Calculated properties

When BaZnOSe (P6₃mc) is calculated with a photovoltaic cell's simulation (drift-diffusion, with HSE06's gap and AMSET on r2SCAN's bands), the power conversion efficiency under lamp illumination is 0.233 %, the fill factor under lamp illumination is 84 %, the short-circuit current per unit incident power under lamp illumination is 1 mA/W and the open-circuit voltage under lamp illumination is 1.84 V. We ran a photovoltaic cell's simulation (drift-diffusion, with HSE06's gap and AMSET on r2SCAN's bands) on LiSr₂GaAs₂F₂ (P4̄m2) and found that its power conversion efficiency under lamp illumination is 22.14 %, its fill factor under lamp illumination is 74 %, its short-circuit current per unit incident power under lamp illumination is 466 mA/W and its open-circuit voltage under lamp illumination is 0.64 V. We ran a photovoltaic cell's simulation (drift-diffusion, with HSE06's gap and AMSET on r2SCAN's bands) on LaSiTe3 (P21/c) and found that its power conversion efficiency under lamp illumination is 12.3 %, its fill factor under lamp illumination is 78 %, its short-circuit current per unit incident power under lamp illumination is 186 mA/W and its open-circuit voltage under lamp illumination is 0.85 V. When CdAlSbTe (R3m) (light: lamp, lifetime: 1, gap: G0W0, bands: semilocal) is calculated with a photovoltaic cell's simulation (drift-diffusion, with G0W0's gap and AMSET on r2SCAN's bands), the power conversion efficiency under lamp illumination is 30.4 %, the open-circuit voltage under lamp illumination is 0.84 V, the short-circuit current per unit incident power under lamp illumination is 458 mA/W and the fill factor under lamp illumination is 79 %. When ZnIn2SnO6 (R3) is calculated with a photovoltaic cell's simulation (drift-diffusion, with HSE06's gap and AMSET on r2SCAN's bands), the power conversion efficiency under lamp illumination is 0 %, the fill factor under lamp illumination is 56 %, the short-circuit current per unit incident power under lamp illumination is 0 mA/W and the open-circuit voltage under lamp illumination is 1.61 V. When MgHg₂Se₃ (Cmc2₁) (light: lamp, lifetime: 1, gap: HSE06, bands: semilocal) is calculated with a photovoltaic cell's simulation (drift-diffusion, with HSE06's gap and AMSET on r2SCAN+U's bands), the power conversion efficiency under lamp illumination is 4.691 %, the open-circuit voltage under lamp illumination is 0.20 V, the short-circuit current per unit incident power under lamp illumination is 456 mA/W and the fill factor under lamp illumination is 51 %. We ran a photovoltaic cell's simulation (drift-diffusion, with HSE06's gap and AMSET on r2SCAN's bands) on Cd₂ZnS₃ (Imm2) and found that its power conversion efficiency under lamp illumination is 7.6 %, its fill factor under lamp illumination is 83 %, its short-circuit current per unit incident power under lamp illumination is 67 mA/W and its open-circuit voltage under lamp illumination is 1.36 V. We ran a photovoltaic cell's simulation (drift-diffusion, with HSE06's gap and AMSET on r2SCAN's bands) on Ba₂SiSe₄ (P2₁/m) and found that its power conversion efficiency under lamp illumination is 0 %. When Cd₃Te₂Se (Cc) is calculated with a photovoltaic cell's simulation (drift-diffusion, with HSE06's gap and AMSET on r2SCAN's bands), the power conversion efficiency under lamp illumination is 11.4 %, the fill factor under lamp illumination is 66 %, the short-circuit current per unit incident power under lamp illumination is 430 mA/W and the open-circuit voltage under lamp illumination is 0.40 V. When Cd₃Te₂S (Imm2) (light: lamp, lifetime: 1, gap: HSE06, bands: semilocal) is calculated with a photovoltaic cell's simulation (drift-diffusion, with HSE06's gap and AMSET on r2SCAN's bands), the power conversion efficiency under lamp illumination is 14.4 %, the open-circuit voltage under lamp illumination is 0.45 V, the short-circuit current per unit incident power under lamp illumination is 466 mA/W and the fill factor under lamp illumination is 68 %. When Cu₂InGaS₄ (I4̄2m) is calculated with a photovoltaic cell's simulation (drift-diffusion, with HSE06's gap and AMSET on r2SCAN's bands), the power conversion efficiency under lamp illumination is 19.9 %, the fill factor under lamp illumination is 73 %, the short-circuit current per unit incident power under lamp illumination is 469 mA/W and the open-circuit voltage under lamp illumination is 0.58 V. We ran a photovoltaic cell's simulation (drift-diffusion, with HSE06's gap and AMSET on r2SCAN's bands) on NdZnAsO (P4/nmm) and found that its power conversion efficiency under lamp illumination is 3.53 %, its fill factor under lamp illumination is 58 %, its short-circuit current per unit incident power under lamp illumination is 110 mA/W and its open-circuit voltage under lamp illumination is 0.55 V. When CdAlAsSe (R3m) is calculated with a photovoltaic cell's simulation (drift-diffusion, with HSE06's gap and AMSET on r2SCAN's bands), the power conversion efficiency under lamp illumination is 26.59 %, the fill factor under lamp illumination is 79 %, the short-circuit current per unit incident power under lamp illumination is 365 mA/W and the open-circuit voltage under lamp illumination is 0.93 V.